Simulation summary

PBEsol ΔSCF on r2SCAN+rVV10 geometries run on bare Ir(111) surface, surface Ir atom (bonded to 9 Ir, and to Al of the adsorbate; level with the adsorbate-free surface's top heavy atom; one of 2 alike) beside the adsorbed product of the step AlCl3 → AlCl2* + Cl*, θ = 0.98 nm⁻² (remark: its lab check passed, but had no case like this; the product may have lower forms) finished: Fermi-referenced Ir 4f7/2 XPS binding energy calibrated to a single measured peak = 60.31 eV, XPS chemical shift of Ir 4f7/2 from the substrate component = -0.50 eV
r²SCAN run on 4H-SiC, Cu interstitial, 4H polytype, charge state +1 (remark: such values missed their lab check; the frozen core may make Si's shifts 10 to 20% too large) finished: Si 2p core-electron binding energy shift ΔCEBE referenced to defect-free bulk (initial-state model, mean of 6 atoms at a distance of 2.3 Å from the defect centre) = 0.74 eV
r2SCAN ΔSCF on r2SCAN+rVV10 geometries run on am-InGaZnO4 with a surface OH concentration of 6.9 per nm², N atom (in C10H31N5Ta; bonded to 2 C and Ta, and to Ga of the surface) of reacted Ta(NMe2)5 (turned into C10H31N5Ta (with H from the slab, on Ga and O)), θ = 0.86 nm⁻² (remark: its lab check passed, but had no case like this; one small patch, and a learned potential made the glass; the surface is metastable, as it has a lower form; other products may be lower) finished: N 1s binding energy (referenced to the vacuum level of the adsorbate-free surface, calibrated to one measured line) = 403.42 eV
B2GP-PLYP-D3(BJ)//ωB97X-D3(BJ) run on the gas-phase dissociative electron attachment e⁻ + (CH2SiCl2)2 → C2H3Cl4Si2 (SMILES Cl[Si]1(Cl)[CH][Si](Cl)(Cl)C1) + H⁻, parent molecule: 1,1,3,3-tetrachloro-1,3-disilacyclobutane (remark: not checked against measurements) finished: thermochemical reaction threshold ΔE(0 K) = 3.65 eV
r²SCAN run on N deposited randomly on bcc W(100) to an areal density of 8.1 atoms nm⁻² and annealed, 2-sample average, 161 Å² lateral cell (remark: the bare face reconstructs in this cell) finished: mean W-N bond length between added atoms and substrate = 2.13 Å
r2SCAN ΔSCF on r2SCAN+rVV10 geometries run on bare Si(100), with buckled dimers (p(2×2)), C atom (bonded to 3 H and F) of intact adsorbed CH3F, coverage 0.85 per nm² (remark: not checked against measurements) finished: initial-state part of the C 1s shift (relative to C bonded to 3 H and F in gaseous CH3F) = 1.65 eV
r2SCAN ΔSCF on r2SCAN+rVV10 geometries run on bare Pnma-NiSi(010) (shortest cell edge along b), surface Ni atom (bonded to 4 Si, and to Cl and W of the adsorbate; 0.4 Å above the adsorbate-free surface's top heavy atom) beside reacted WCl6 (split into Cl4W (on Ni and Si) and 2 × Cl (on Si)), θ = 0.89 nm⁻² (remark: its lab check passed, but had no case like this; the thin slab distorts; the surface is metastable, as it has a lower form; its calibration, in a metal, may not carry over; other products may be lower) finished: Fermi-referenced Ni 2p3/2 XPS binding energy calibrated to a single measured peak = 853.00 eV
r2SCAN ΔSCF on r2SCAN+rVV10 geometries run on low-cristobalite SiO2 (101) facet terminated by single silanols at 4.9/nm², surface O atom (bonded to Si, and to Mg of the adsorbate; accepting an H bond from N; level with the adsorbate-free surface's top heavy atom; one of 2 alike) beside reacted bis(N,N'-diisopropylacetamidinato)magnesium (turned into C16H36MgN4 (with H2 from the slab, on O)), θ = 0.61 nm⁻² (remark: its lab check passed, but had no case like this; other products may be lower) finished: O 1s binding energy (referenced to the vacuum level of the adsorbate-free surface, calibrated to one measured line) = 536.08 eV, XPS chemical shift of O 1s from the substrate component = -1.89 eV, initial-state term of ΔEB(O 1s) relative to the substrate line = -1.44 eV, final-state contribution to the O 1s core-level shift relative to the substrate peak = -0.45 eV
r2SCAN+rVV10 run on freestanding (011)-oriented HfO2 thin film 6 cation layers thick, cut from the ferroelectric orthorhombic Pca2_1 phase, polar c axis, 37 Å² surface cell with 3 H2O adsorbed per face and 1 H⁺ moved from the P+ face to the P− face (remark: not checked against measurements) finished: effective coordination number CN_eff for cation plane 1, starting from the surface with positive polarization charge = 6.4, effective coordination number CN_eff for cation plane 2, starting from the surface with positive polarization charge = 6.9, effective coordination number CN_eff for cation plane 3, starting from the surface with positive polarization charge = 6.8, effective coordination number CN_eff for cation plane 4, starting from the surface with positive polarization charge = 6.7, effective coordination number CN_eff for cation plane 5, starting from the surface with positive polarization charge = 6.8, effective coordination number CN_eff for cation plane 6, starting from the surface with positive polarization charge = 6.3
HSE06 (relaxed in HSE06) run on fluorine-on-oxygen substitutional defect in amorphous indium-gallium-zinc oxide (In:Ga:Zn molar ratio of 2:1:3), O site whose first coordination shell was In at 2.10, 2.10 and 2.26 Å plus Zn at 2.17 Å (remark: a learned potential made the glass; not checked against measurements; one site in one model) finished: O-vacancy filling reaction energy vs. ½F2 (q_empty = 0, q_filled = +1, EF at CBM, favorable below zero) = -4.97 eV, O-vacancy filling reaction energy vs. ½F2 (q_empty = +2, q_filled = +1, EF at CBM, favorable below zero) = -4.19 eV
PBEsol run on Mo in Im-3m, no. 229, [-111] step on the (211) surface, obtained from the unreconstructed stepped (734) surface with single-layer steps and 15.5 Å terraces finished: E_step(unrelaxed) − E_step(relaxed) per step period = -103 meV, excess broken bonds over the flat terrace per repeat unit of the step edge (bond length ≤ 3.25 Å) = 0.0, step-edge repeat length = 2.71 Å, h_step = 1.28 Å
RPBE + transition-state theory with a kT/h prefactor run on regular gallium-oxygen bond near the interface of amorphous HfO2 on amorphous InGa3Zn2O8, 1.6 Å into the amorphous InGa3Zn2O8 from interface 2, total charge 0, reaction: among the atoms of Ga-O + H2, a step that breaks Ga-O, In-O, In-O, Hf-O, Hf-H and H-H and forms In-H, O-Hf and O-H (remark: one path at one site in one model; a more direct path may be much lower; the reactants have a lower arrangement; not checked against measurements) finished: log10(kf/s⁻¹) with zero-point energy correction at 125 °C = -2.9, log10(kf/s⁻¹) with zero-point energy correction at 400 °C = 3.8
r2SCAN+rVV10 run on bare ZrN(100) (remark: the program warned about an electronic state) finished: work function Φ = 2.3 eV
PBEsol on r2SCAN geometries run on Al in Fm-3m, no. 225, Al-site Cr at the energy barrier top for 1/6[11-2] shear on (111) (remark: not checked against measurements; this method finds another magnetic state) finished: segregation energy at the site closest to the fault plane (negative = bound) = 0.162 eV, segregation energy at the lowest-energy site near the fault (negative = bound) = -0.004 eV
ωB97M-V//ωB97X-D3(BJ) run on the gas-phase dissociation Zr(OMe)3(SMe) → Zr(OMe)2(SMe) + OCH3 (remark: not checked against measurements) finished: dissociation energy at 0 K = 4.88 eV
r2SCAN+rVV10 + harmonic transition-state theory on rescaled r2SCAN geometries and vibrations run on CuAl2 in I4/mcm, Br migration by the interstitial mechanism, in the fastest direction, along [001], under 1 bar each of HBr and H2, as if the solution stayed dilute and no compound formed (remark: not checked against measurements; the small cell strains the interstitial, raising its energy; the small cell strains the saddle, raising its energy; the whole cell distorts at a saddle, so it may depend much on the cell's size; one saddle of the network is mostly a move of host atoms, with an assumed prefactor; one hop wasn't confirmed by a DFT saddle, so a barrier may be higher) finished: common logarithm of the permeability coefficient in atoms per metre per second at 100 °C = -40.4, common logarithm of the permeability coefficient in atoms per metre per second at 400 °C = -14.6, common logarithm of the permeability coefficient in atoms per metre per second at 800 °C = -2.6
dielectric-dependent range-separated hybrid r2SCAN run on S on O's site in free-standing monolayer SnO (remark: the defect holds the carrier little better than the perfect sheet does; an unsure charge correction; such values missed their lab check) finished: trap level Et − Ev (2−/−) = 4.66 eV, trap depth Ec − Et (2−/−) = 0.96 eV, Fermi-level position of the -1/-2 charge-state transition, with the vacuum level as zero = -2.40 eV
ωB97X-D3(BJ) run on gaseous InH3⁻, doublet, anion of: indium trihydride finished: indium–hydrogen distance (centre to ligand) = 1.784 Å, θ(H–In–H) = 111 deg
RPBE run on face-centered cubic Rh, Cr-vacancy complex (v_Rh–Cr_Rh), in the lowest-energy configuration along its migration path finished: on-site magnetic moment of the solute = 2.0 μ_B, change in total magnetic moment due to the defect = 0.8 μ_B
r2SCAN+rVV10 run on 2,2,6,6-tetramethyl-3,5-heptanedione (enol) adsorbed on bare Co(0001), 0.68 intact molecules per nm² finished: adsorption-induced deformation energy of the surface = 0.26 eV, adsorbate contribution to the deformation energy = 2.29 eV, interaction energy between the distorted adsorbate and distorted surface = -4.14 eV, nonlocal dispersion contribution to the adsorption energy = -1.15 eV
ωB97X-D3(BJ) run on gaseous AlCl2Br, name: bromodichloroaluminium finished: zero-point vibrational energy (ZPVE) = 0.124 eV
r2SCAN + T-matrix run on zinc-blende GaAs in F-43m, Sb on Ga's site, charge +1, 1 unpaired electron (remark: not checked against measurements; the defect's scattering is probably a little low; a weak resonance can come from the cell's size; leaves out scattering by the defect's spin or reorientation) finished: phonon frequency at the scattering resonance = 1.4 THz
ωB97M(2)//PBE0-D3(BJ) run on gas-phase reaction Ti(NMe2)3(O2CH) → TiH(NMe2)3 + CO2 (remark: not checked against measurements) finished: ΔH‡ (298 K), one step = 177.0 kJ/mol
r2SCAN-D4//ωB97X-D3(BJ) run on gas-phase electron-impact dissociative ionization PH2Cl + e⁻ → H⁺ + PHCl + 2e⁻ (remark: not checked against measurements) finished: thermochemical reaction threshold ΔE(0 K) = 16.72 eV
r2SCAN+rVV10 run on pristine Ru(0001), reaction Ru(tmm)(CO)3 → Ru(tmm)(CO)2* + CO* (Ru(tmm)(CO)3 = tricarbonyl(trimethylenemethane)ruthenium) at a full inhibitor layer of HCOOH (bound by HCOOH → CHO2* + ½ H2; 7.6 per nm²), less one molecule per cell,, surface cell area 1.57 nm² (remark: not checked against measurements; the inhibitors move aside, over an unknown barrier; the top may be a constrained point on the way into the layer) finished: transition-state energy referenced to the reactants at infinite separation = -0.12 eV, change in transition-state energy due to the inhibitor (inhibited − uninhibited, most favorable site on each) = 3.82 eV
RPBE on rescaled r2SCAN geometries run on Al3Sc in Pm-3m, no. 221, bound He–vacancy pair, with the vacancy on the Al site,, He coordination: 8 Al + 4 Sc (remark: not checked against measurements) finished: binding energy Eb between the vacancy and the He interstitial (zero-point vibrations omitted, positive if binding is favourable) = 1.62 eV, He–vacancy binding energy (relative to interstitial He, positive for attraction, with r2SCAN ZPE correction) = 1.66 eV
r²SCAN run on InAs (F-43m) at 6.25% Y occupancy of the In site (1.1×10²¹ Y atoms per cm³), neutral dopant repeated periodically, cell clamped at the dopant-free r2SCAN+rVV10 lattice, SO coupling ignored (remark: not checked against measurements) finished: electron–dopant scattering potential (rms matrix element × cell volume) for states 1.03 Å⁻¹ apart and 1.19 eV from the band edge = 99 eV Å³
r2SCAN+rVV10 run on one Cs atom on freestanding single-layer h-BN with an isolated N monovacancy, at the site where it settles coming from above finished: Bader effective charge of Cs, positive for electron loss = 0.84 e, site-projected moment of Cs (Hirshfeld scheme) = 0.00 μ_B, net spin moment = 0 μ_B, shortest Cs–N interatomic distance = 3.11 Å, shortest Cs–B interatomic distance = 3.11 Å
LAK on r2SCAN geometries run on amorphous ternary oxide containing indium and zinc in a mole ratio of 1 to 1, O atom (bonded to 3 In and 1 Zn at 2.04 to 2.41 Å), defect-free, melt-quenched sample 4 (remark: such values missed their lab check; a learned potential made the glass) finished: electric quadrupole coupling constant C_Q of the O-17 nucleus = -1.35 MHz
PBEsol run on Σ31 (651)[-111] symmetric tilt grain boundary in CsCl-type RuAl (remark: not checked against measurements) finished: W_sep = 3.84 J/m^2
PBE0-D3(BJ) run on gas-phase reaction SnCl3(OEt) → SnCl3(OH) + C2H4 finished: imaginary frequency of the transition state (absolute value) = 1667 cm⁻¹, TS C-H bond distance (cleaving bond) = 1.341 Å, TS O-C bond distance (cleaving bond) = 1.958 Å, r‡(O···H), forming = 1.297 Å
HSE06 run on Si dangling bond (backed by two Si and one O) with B in place of the Si near the interface of Al2O3 on Si(001), interface 2 (lower Si(001) face in contact with Al2O3), 0.6 Å into the Si (remark: one site in one model; one charge is only metastable; this method missed its lab check) finished: thermodynamic transition level ε(0/-1) relative to the Si valence band maximum = 1.55 eV